Crystal & System & Method & Remark & Result \\
\hline
Ir(CH₂CHCH₂)₃* → Ir(CH₂CHCH₂)₂(CH₂CCH₂)* + H* on Ir(111) precovered with 5.0 O/nm² & periodic surface cell of 1.61 square nanometres & RPBE//rev-vdW-DF2 & the reactant is unbound in this method, so this means little & E_TS − E_IS, with the adsorbed reactant as initial state 0.50 eV \\
the reaction Rh(CH2CHCH2)2* → Rh(CH2CHCH2)(CH2CHCH)* + H* on Rh(100) & - & RPBE//rev-vdW-DF2 & - & E_TS − E_IS, with the adsorbed reactant as initial state 0.44 eV \\
decomposition of adsorbed Zn(C₂H₅)₂ to adsorbed Zn(C₂H₅) and adsorbed C₂H₅ on Mo(110) with 8.0 preadsorbed Cl atoms per nm² & periodic surface cell of 1.12 square nanometres & rev-vdW-DF2 & this method missed its lab check on clean surfaces' barriers; the layer rearranges into a higher form than its reference, and a lower one may exist; the saddle has no imaginary mode on a rigid slab & E_TS − E_IS, with the adsorbed reactant as initial state 0.26 eV \\
surface reaction CH₃OH_ads → CH₃O_ads + H_ads on Ru(10-15) with 8.9 × 10¹⁴ cm⁻² of preadsorbed CO & periodic surface cell of 1.35 square nanometres & rev-vdW-DF2 & this method missed its lab check on clean surfaces' barriers; the layer rearranges into a higher form than its reference, and a lower one may exist; the search may have missed a lower arrangement of the layer & E_TS − E_IS, with the adsorbed reactant as initial state 0.62 eV; reverse E_a relative to isolated adsorbed products 0.98 eV; coverage-induced shift of the transition-state energy from its clean-surface value, both relative to the gas phase 0.28 eV \\